Crystal, Theory, Remark, Bond dissociation energy D_0 [eV]
gas-phase dissociation BMe2(NHtBu) → BMe2 + NHtBu, r2SCAN-D4//ωB97X-D3(BJ), not checked against measurements, 5.13
gas-phase dissociation BCl(OMe) → B(OMe) + Cl, B2GP-PLYP-D3(BJ)//ωB97X-D3(BJ), not checked against measurements, 3.16
gas-phase dissociation SnCl4(NMe3) → SnCl3(NMe3) + Cl, r2SCAN-D4//ωB97X-D3(BJ), not checked against measurements, 3.27
gas-phase dissociation GaMe2(NEt2) → GaMe(NEt2) + CH3, r2SCAN-D4//ωB97X-D3(BJ), not checked against measurements, 3.01